Simulation summary

LAK on r²SCAN geometries run on low-density amorphous InGaZnO4 (5.53 g/cm³), O atom (bonded to 1 In and 2 Ga; to 1 In, 2 Ga and 1 Zn without the defect; 2.85 Å from the defect) at an O vacancy (charge +2; the missing O was bonded to 2 In and 2 Ga; nearest metals In at 2.3 Å, Ga at 2.5 Å, In at 2.6 Å, Ga at 3.0 Å and Ga at 3.3 Å) (remark: such values missed their lab check; a learned potential made the glass) finished: ¹⁷O quadrupolar coupling constant C_Q = 5.10 MHz